Calculations on the reaction O-H* + O-AlMe2* → (O)2AlMe* + CH4 (later ligand exchange; following O-H* + AlMe3 → O-AlMe2* + CH4; the grafted Al is bonded to one O and one OH of the surface) on hydroxylated monoclinic HfO2(-111), with 2.3 terminal OH and 2.3 bridging OH per nm² (in-plane supercell area of 1.31 nm²) with transition-state theory on RPBE//r²SCAN+rVV10 (remark: r2SCAN+rVV10 missed its lab check on barriers) yield a barrier-crossing rate constant at 100 °C expressed as log10(k/s⁻¹) of -1.4, a barrier-crossing rate constant at 200 °C expressed as log10(k/s⁻¹) of 1.8, a barrier-crossing rate constant at 300 °C expressed as log10(k/s⁻¹) of 3.8 and a barrier-crossing rate constant at 400 °C expressed as log10(k/s⁻¹) of 5.3.

With transition-state theory on r²SCAN+rVV10, we obtain for the reaction B(C2H5)3(g) → B(C2H5)2* + C2H5* (dissociative adsorption; B(C2H5)2 goes to the N atom and C2H5 to the Ga atom) at two bonded surface atoms (bare Ga and bare N) on clean (11-20)-oriented GaN surface (in-plane supercell area of 1.14 nm²) (remark: this method missed its lab check on barriers) a log10 of the rate constant (s⁻¹) for reaction from the adsorbed state at 700 °C of 11.0, a log10 of the rate constant (s⁻¹) for reaction from the adsorbed state at 900 °C of 11.4 and a log10 of the rate constant (s⁻¹) for reaction from the adsorbed state at 1100 °C of 11.7.

With transition-state theory on ωB97M-V//r²SCAN+rVV10, we obtain for the reaction PH2C(CH3)3(g) → PHC(CH3)3* + H* (dissociative adsorption; PHC(CH3)3 goes to the Ga atom and H to the As atom) at two bonded surface atoms (bare Ga and bare As) on clean (2×2)-reconstructed GaAs(111)A surface (A = 1.66 nm² per surface cell) (remark: r2SCAN+rVV10 missed its lab check on barriers) a log10 of the rate constant in s⁻¹ from the adsorbed state at 400 °C of 1.4, a log10 of the rate constant in s⁻¹ from the adsorbed state at 550 °C of 3.5 and a log10 of the rate constant in s⁻¹ from the adsorbed state at 700 °C of 5.0.

Calculations on the reaction GeCl3* + H* → GeCl2* + HCl(g) (elimination from an adsorbed fragment; the group's Cl leaves with the other site's H, and its Ge atom bonds to that site) at two bonded surface atoms (Ge-GeCl3 and Ge-H) on silicon (110) passivated with hydrogen except at the sites involved (in-plane supercell area of 1.25 nm²) with transition-state theory on HSE06-D3(BJ)//r²SCAN+rVV10 (remark: not checked against measurements; the saddle may be that of another motion) yield a barrier-crossing rate constant at 400 °C expressed as log10(k/s⁻¹) of -0.2, a barrier-crossing rate constant at 600 °C expressed as log10(k/s⁻¹) of 3.2, a barrier-crossing rate constant at 800 °C expressed as log10(k/s⁻¹) of 5.3 and a barrier-crossing rate constant at 1000 °C expressed as log10(k/s⁻¹) of 6.8.

With transition-state theory on HSE06-D3(BJ)//r²SCAN+rVV10 with a ωB97M-V cluster correction, we obtain for the etch step (*O)2SiF2 + HF(g) + HF(g) → (*O)SiF3 + *OH + HF(g) (HF breaking the Si-O back bond, with a second HF as the proton's relay; once the site has reacted with 2 HF) on α-quartz SiO2(0001) with a bare, siloxane-reconstructed surface (simulation cell of 1.44 nm²) (remark: r2SCAN+rVV10 missed its lab check on barriers) a log10 of the rate constant in s⁻¹ for reaction from the adsorbed state at 25 °C of -3.0, a log10 of the rate constant in s⁻¹ for reaction from the adsorbed state at 250 °C of 3.1 and a log10 of the rate constant in s⁻¹ for reaction from the adsorbed state at 600 °C of 6.3.

With transition-state theory on rev-vdW-DF2//r²SCAN+rVV10, we obtain for the etch step *OH + *OH → *O + H2O(g) (H2O forming from OH and a neighbouring OH; once the site has reacted with 2 HBr) on pristine IrO2(110) surface (surface area of 1.20 nm² per cell) (remark: not checked against measurements; the initial surface may have a lower form; the products lie above the transition state) a decimal logarithm of the rate constant for surmounting the barrier (s⁻¹) at T = 25 °C of -25.8, a decimal logarithm of the rate constant for surmounting the barrier (s⁻¹) at T = 250 °C of -8.7 and a decimal logarithm of the rate constant for surmounting the barrier (s⁻¹) at T = 600 °C of 0.5.

With transition-state theory on RPBE//r²SCAN+rVV10, we obtain for the etch step (*Ge)GeBr3 + HBr(g) → *GeH + GeBr4(g) (HBr breaking the last Ge-Ge back bond; once the site has reacted with 2 Br2) on bromine-passivated Ge(100)-2×1 surface with one bromine atom on each dimer atom (simulation cell of 1.28 nm²) (remark: r2SCAN+rVV10 missed its lab check on barriers; a barrierless path may exist; a higher saddle may lie on the way; includes the strain of a crowded layer; other bonds change too; the saddle covers only a later part of the step) a decadic logarithm of the rate coefficient in s⁻¹ for passage over the barrier from the path's initial configuration at 25 °C of -13.3, a decadic logarithm of the rate coefficient in s⁻¹ for passage over the barrier from the path's initial configuration at 250 °C of -2.9 and a decadic logarithm of the rate coefficient in s⁻¹ for passage over the barrier from the path's initial configuration at 600 °C of 2.7.

Calculations on the reaction O-AlBr2* + H2O → O-AlBr(OH)* + HBr (co-reactant's ligand exchange; following O-H* + AlBr3 → O-AlBr2* + HBr; the grafted Al is bonded to one O and two OH of the surface) on (0001)-oriented α-Al2O3 with a hydroxylated surface, 15.3 bridge-bonded OH per nm² (A = 1.37 nm² per surface cell) with transition-state theory on HSE06-D3(BJ)//r²SCAN+rVV10 (remark: r2SCAN+rVV10 missed its lab check on barriers; a lower path may exist; the products lie above the transition state; the saddle may be that of another motion) yield a log10 of the rate constant in s⁻¹ from the adsorbed state at 300 °C of 8.6 and a log10 of the rate constant in s⁻¹ from the adsorbed state at 400 °C of 9.4.

With transition-state theory on RPBE//r²SCAN+rVV10, we obtain for the etch step *RuO2 + *Cl → RuO2Cl(g) (the Ru is an adatom, and takes Cl from the terrace) on Ru(10-10) with 1.1×10¹⁴ cm⁻² Cl adsorbed on the terrace (surface area of 0.92 nm² per cell) (remark: not checked against measurements; its electronic state is in doubt; r2SCAN+rVV10's magnetism here may be an artefact; the products lie above the transition state) a decimal logarithm of the rate constant for surmounting the barrier (s⁻¹) at T = 25 °C of 4.2, a decimal logarithm of the rate constant for surmounting the barrier (s⁻¹) at T = 250 °C of 7.9 and a decimal logarithm of the rate constant for surmounting the barrier (s⁻¹) at T = 600 °C of 9.8.

With transition-state theory on RPBE//r²SCAN+rVV10, we obtain for the etch step (*NH)2(*O)Si(OH) + HF(g) + HF(g) → (*NH)2SiF(OH) + *OH + HF(g) (HF breaking the Si-O back bond, with a second HF as the proton's relay) on Si2N2O (amorphous, surface groups per nm²: 1.7 NH2, 3.4 OH, 3.4 NH) (fourfold-coordinated Si, initially 1.62/1.66 Å from its O neighbors and 1.70/1.73 Å from its N neighbors, 1.66 Å bond dissociates, 1.18 nm² simulation cell) (remark: r2SCAN+rVV10 missed its lab check on barriers; a higher saddle may lie on the way; a lower path may exist; its edge-sharing tetrahedra may be unusually reactive; one patch of a glass that a learned potential made; one site of one small amorphous model; the surface is metastable, as it has a lower form) a log10 of the rate constant in s⁻¹ for reaction from the adsorbed state at 25 °C of -38.8, a log10 of the rate constant in s⁻¹ for reaction from the adsorbed state at 250 °C of -16.7 and a log10 of the rate constant in s⁻¹ for reaction from the adsorbed state at 600 °C of -5.0.

With transition-state theory on r²SCAN+rVV10, we obtain for the ligand transfer F* + NbCl5 → Cl* + NbFCl4, which hands Cl to a top Zn atom (originally bonded to 5 F) on (110) ZnF2 (surface area of 1.65 nm² per cell) (remark: this method missed its lab check on barriers; a higher saddle may lie on the way; a lower path may exist; the products lie above the transition state; the saddle may be that of another motion) a log10 of the rate constant (s⁻¹) from the adsorbed state at 150 °C of 4.7, a log10 of the rate constant (s⁻¹) from the adsorbed state at 250 °C of 6.2 and a log10 of the rate constant (s⁻¹) from the adsorbed state at 350 °C of 7.3.

With transition-state theory on HSE06-D3(BJ)//r²SCAN+rVV10, we obtain for the reaction N-Si(SiCl3)Cl2* + N2H4 → N-Si(SiCl3)Cl(NHNH2)* + HCl (co-reactant's ligand exchange; following N-H* + Si2Cl6 → N-Si(SiCl3)Cl2* + HCl; the grafted Si is bonded to one NH of the surface; SiCl3 = trichlorosilyl) on β-Si3N4(0001) bearing 6.0 NH2 groups and 6.0 NH groups per nm² (A = 1.50 nm² per surface cell) (remark: r2SCAN+rVV10 missed its lab check on barriers; a higher saddle may lie on the way; the products lie above the transition state) a log10 of the rate constant in s⁻¹ from the adsorbed state at 300 °C of 6.4 and a log10 of the rate constant in s⁻¹ from the adsorbed state at 400 °C of 7.6.

Calculations on the reaction H2O → OH* + H* (dissociative adsorption) on clean TiO2(110) surface of rutile (A = 1.15 nm² per surface cell) with transition-state theory on RPBE//r²SCAN+rVV10 (remark: r2SCAN+rVV10 missed its lab check on barriers; sensitive to the slab's thickness) yield a log10 of the rate constant in s⁻¹ from the adsorbed state at 100 °C of 10.0, a log10 of the rate constant in s⁻¹ from the adsorbed state at 200 °C of 10.5, a log10 of the rate constant in s⁻¹ from the adsorbed state at 300 °C of 10.9 and a log10 of the rate constant in s⁻¹ from the adsorbed state at 400 °C of 11.1.

Calculations on the reaction SiH2Cl2(g) → SiHCl2* + H* (dissociative adsorption) at the two atoms of one dimer (bare Si and bare Si) on clean Si(001)-2×1 (2.36 nm² cell) with transition-state theory on rev-vdW-DF2//r²SCAN+rVV10 (remark: r2SCAN+rVV10 missed its lab check on barriers) yield a log10 of the rate constant in s⁻¹ from the adsorbed state at 400 °C of 9.4 and a log10 of the rate constant in s⁻¹ from the adsorbed state at 600 °C of 10.0.

With transition-state theory on r²SCAN+rVV10, we obtain for the reaction N2H4 → NHNH2* + H* (dissociative adsorption) on pristine Au(111) surface (A = 1.16 nm² per surface cell) (remark: this method missed its lab check on barriers) a log10 of the rate constant in s⁻¹ from the adsorbed state at 400 °C of 2.4.

Calculations on the ligand transfer F* + AlH(CH3)2 → H* + AlF(CH3)2, which hands H to a top Al atom (originally bonded to 6 F) on α-AlF3(01-12), six-coordinated site (surface area of 1.92 nm² per cell) with transition-state theory on rev-vdW-DF2//r²SCAN+rVV10 (remark: r2SCAN+rVV10 missed its lab check on barriers; a higher saddle may lie on the way; a lower path may exist; the products lie above the transition state) yield a log10(k [s⁻¹]) from the initial minimum at 150 °C of 1.3, a log10(k [s⁻¹]) from the initial minimum at 250 °C of 3.6 and a log10(k [s⁻¹]) from the initial minimum at 350 °C of 5.2.

Calculations on the ligand transfer F* + CH3OH → OCH3* + HF, which hands OCH3 to a top Ga atom (originally bonded to 3 F and 2 O) on β-Ga2O3(010) slab with a fluorinated surface holding 11.6 F per nm² (surface area of 1.37 nm² per cell) with transition-state theory on rev-vdW-DF2//r²SCAN+rVV10 (remark: r2SCAN+rVV10 missed its lab check on barriers; the products lie above the transition state; the surface is metastable, as it has a lower form) yield a log10 of the rate constant (s⁻¹) from the adsorbed state at 150 °C of 0.8, a log10 of the rate constant (s⁻¹) from the adsorbed state at 250 °C of 3.3 and a log10 of the rate constant (s⁻¹) from the adsorbed state at 350 °C of 4.9.

With transition-state theory on RPBE//r²SCAN+rVV10, we obtain for the reaction N-Ti(C5H5)(NMe2)2* + NH3 → N-Ti(C5H5)(NH2)(NMe2)* + HNMe2 (co-reactant's ligand exchange; following N-H* + TiCp(NMe2)3 → N-Ti(C5H5)(NMe2)2* + HNMe2; the grafted Ti is bonded to one N of the surface) on TiN(111) surface with every next-layer N site occupied by NH (A = 0.93 nm² per surface cell) (remark: r2SCAN+rVV10 missed its lab check on barriers; a higher saddle may lie on the way) a log10 of the rate constant in s⁻¹ from the adsorbed state at 300 °C of -0.4 and a log10 of the rate constant in s⁻¹ from the adsorbed state at 400 °C of 1.4.

Calculations on the reaction O-H* + InMe3 → O-InMe2* + CH4 (first ligand exchange) on hydroxylated bixbyite Y2O3(111) (3.1 bridging OH nm⁻²) (A = 1.94 nm² per surface cell) with transition-state theory on ωB97M-V//r²SCAN+rVV10 (remark: r2SCAN+rVV10 missed its lab check on barriers) yield a log10 of the rate constant in s⁻¹ from the adsorbed state at 100 °C of -6.0, a log10 of the rate constant in s⁻¹ from the adsorbed state at 200 °C of -2.0, a log10 of the rate constant in s⁻¹ from the adsorbed state at 300 °C of 0.6 and a log10 of the rate constant in s⁻¹ from the adsorbed state at 400 °C of 2.5.

With transition-state theory on r²SCAN+rVV10, we obtain for the reaction H* + H* → H2(g) (recombinative desorption) at neighbouring atoms of two dimers in one row (Si-H and Si-H) on H-covered Si0.25Ge0.75(001)-2×1, strained to the lattice of Si (−3.0%) (2.36 nm² cell) (remark: this method missed its lab check on barriers; one random arrangement of the alloy) a barrier-crossing rate constant at 300 °C expressed as log10(k/s⁻¹) of -6.2, a barrier-crossing rate constant at 400 °C expressed as log10(k/s⁻¹) of -3.1 and a barrier-crossing rate constant at 500 °C expressed as log10(k/s⁻¹) of -0.8.

With transition-state theory on rev-vdW-DF2//r²SCAN+rVV10, we obtain for the ligand transfer F* + BCl3 → Cl* + BFCl2, which hands Cl to a top Cd atom (originally bonded to 7 F) on (111) CdF2 (surface area of 1.50 nm² per cell) (remark: r2SCAN+rVV10 missed its lab check on barriers; a barrierless path may exist; the saddle may be that of another motion) a log10 of the rate constant (s⁻¹) from the adsorbed state at 150 °C of 11.7, a log10 of the rate constant (s⁻¹) from the adsorbed state at 250 °C of 11.9 and a log10 of the rate constant (s⁻¹) from the adsorbed state at 350 °C of 12.0.

Calculations on the reaction O-H* + O-Zr(C5H5)(NMe2)2* → (O)2Zr(C5H5)(NMe2)* + HNMe2 (later ligand exchange; following O-H* + ZrCp(NMe2)3 → O-Zr(C5H5)(NMe2)2* + HNMe2; the grafted Zr is bonded to one O and one OH of the surface) on hydroxylated hexagonal La2O3(0001), with 10.0 OH per nm² (1.20 nm² cell) with transition-state theory on rev-vdW-DF2//r²SCAN+rVV10 (remark: r2SCAN+rVV10 missed its lab check on barriers; may be largely strain; other bonds change too; the products lie above the transition state) yield a log k (base 10, s⁻¹) relative to the beginning of the reaction pathway, T = 100 °C of 11.5, a log k (base 10, s⁻¹) relative to the beginning of the reaction pathway, T = 200 °C of 11.8, a log k (base 10, s⁻¹) relative to the beginning of the reaction pathway, T = 300 °C of 12.0 and a log k (base 10, s⁻¹) relative to the beginning of the reaction pathway, T = 400 °C of 12.2.

Calculations on the reaction O-Hf(NEtMe)3* + H2O → O-Hf(NEtMe)2(OH)* + HNEtMe (co-reactant's ligand exchange; following O-H* + Hf(NEtMe)4 → O-Hf(NEtMe)3* + HNEtMe; the grafted Hf is bonded to two O of the surface) on amorphous InGaZnO4 with 6.9×10¹⁴ OH/cm² (A = 1.16 nm² per surface cell) with transition-state theory on rev-vdW-DF2//r²SCAN+rVV10 (remark: r2SCAN+rVV10 missed its lab check on barriers; one patch of a glass that a learned potential made; the reference surface relaxed to a lower form) yield a log10 of the rate constant in s⁻¹ from the adsorbed state at 400 °C of 8.8.

Calculations on the reaction AsH2C(CH3)3(g) + CH3* → AsHC(CH3)3* + CH4(g) (exchange with a surface group; the molecule's H atom bonds to the surface group's C atom, and the rest of the molecule stays on the surface) at a surface Ga atom on otherwise bare GaSb(110) (neighbouring Sb capped by H, 1.58 nm² simulation cell) with transition-state theory on HSE06-D3(BJ)//r²SCAN+rVV10 (remark: not checked against measurements) yield a log10 of the rate constant in s⁻¹ from the adsorbed state at 400 °C of 3.0, a log10 of the rate constant in s⁻¹ from the adsorbed state at 550 °C of 4.7 and a log10 of the rate constant in s⁻¹ from the adsorbed state at 700 °C of 5.9.